## hexagonal zinc telluride (P6₃mc, No. 186), wurtzite starting geometry
PBEsol+D3 results
energy relative to the P63mc (form 1) phase: 1.50 meV atom⁻¹